First-principles data

Within PBEsol, hexagonal Mg4ZnNi3O8 in No. 187 (remark: doubtful: the cell and its end members may not have kept one structure) is found to have an energy of mixing from MgZnO2 and MgNiO2 in the P3m1 structure of 23.77 meV/atom.